Calculated properties

## Ga3Zn3Mg10 [#189]
r²SCAN+rVV10 results
electronic DOS in a window of about ±0.4 eV centered on the Fermi energy: 0.339 states/eV per atom

## Nb2Te3 [#12]
PBEsol results
electronic DOS in a window of about ±0.4 eV centered on the Fermi energy: 0.587 states/eV per atom

## CaBa7 [#225], neutral Ba monovacancy (next to 10 Ba and 2 Ca), calculated in a cell of 32 atoms
HISS results
electronic DOS in a window of about ±0.4 eV centered on the Fermi energy: 1.404 states/eV per atom

## Ti2WSiC4 [#156], Cr dopant on a W site, substitution level 1/4
HSE06 results
remark: doubtful: the average over energy may be far from the value at the Fermi level itself, and can even change the other way
electronic DOS in a window of about ±0.4 eV centered on the Fermi energy: 0.161 states/eV per atom
spin polarization ratio near the Fermi energy: -21.19 %